clean Ru(0001), H2O adsorbed on a full inhibitor layer of N,N-dimethylaniline (bound by PhNMe2 → C8H10N* + ½ H2; 1.9 per nm²), in-plane cell area 1.57 nm², pressure of the gas 10 Pa by transition-state theory on optB88-vdW//r²SCAN+rVV10 (remark: r2SCAN+rVV10 missed its lab check on layers' densities and losses) => log10 of the equilibrium fractional coverage by the intact molecule, ignoring reactions (250 °C) -6.6
amorphous HfO2 with 6.7 OH/nm², tetrakis(dimethylamido)hafnium adsorbed on a full inhibitor layer of imidazole (bound by imidazole + OH* → C3H3N2* + H2O; 3.3 per nm²), in-plane cell area 1.19 nm², pressure of the gas 10 Pa by transition-state theory on ωB97M-V//r²SCAN+rVV10 (remark: not checked against measurements; one patch of a glass that a learned potential made; with estimated vibrations) => log10 of the equilibrium fractional coverage by the intact molecule, ignoring reactions (250 °C) -2.7
bare TiN(100), MoO2Cl2 adsorbed on a full inhibitor layer of 1,2-ethanedithiol (bound by ethanedithiol → C2H5S2* + ½ H2; 3.4 per nm²), 1.78 nm² cell, gas at 10 Pa by transition-state theory on r²SCAN+rVV10 (remark: not checked against measurements; the inhibitors move aside, over an unknown barrier; the reference layer relaxed to a lower form; with estimated vibrations) => log10 of the equilibrium fractional coverage by the intact molecule, ignoring reactions (400 °C) 0.0
amorphous SiO2 with 4.1 OH/nm², Si(NCO)4 adsorbed on a full inhibitor layer of (dimethylamino)trimethylsilane (bound by SiMe3(NMe2) + H* → SiC3H9* + C2H7N; 2.8 per nm²), in-plane cell area 1.45 nm², pressure of the gas 10 Pa by transition-state theory on rev-vdW-DF2//r²SCAN+rVV10 (remark: not checked against measurements; one patch of a glass that a learned potential made; the slab has a lower form; with estimated vibrations) => log10 of the equilibrium fractional coverage by the intact molecule, ignoring reactions (250 °C) -8.9
clean W(110), MoCl5 adsorbed on a full inhibitor layer of 1-octanethiol (bound by OctSH → C8H17S* + ½ H2; 6.1 per nm²), less one molecule per cell,, in-plane cell area 1.48 nm², pressure of the gas 10 Pa by transition-state theory on optB88-vdW//r²SCAN+rVV10 (remark: not checked against measurements; it binds more strongly between the inhibitors; the adsorbed precursor is ionized, so this holds only at about one per cell; with estimated vibrations) => log10 of the equilibrium fractional coverage by the intact molecule, ignoring reactions (400 °C) -4.9
bare Cu(111), HfCl4 adsorbed on a full inhibitor layer of 1,3-diisopropylimidazol-2-ylidene (bound by IiPr → IiPr*; 1.3 per nm²), 1.48 nm² cell, gas at 10 Pa by transition-state theory on rev-vdW-DF2//r²SCAN+rVV10 (remark: not checked against measurements; it binds more strongly between the inhibitors; rates may be too high at low temperature; with estimated vibrations) => log10 of the equilibrium fractional coverage by the intact molecule, ignoring reactions (250 °C) -9.0